First-principles data

According to PET-MAD corrected by r2SCAN, by classical dynamics, Cu29Se16 (P1) (remark: from a line fitted to a curved Arrhenius plot) has an activation energy for Cu diffusion in the perfect crystal from MD with a DFT-corrected potential of 0.25 eV.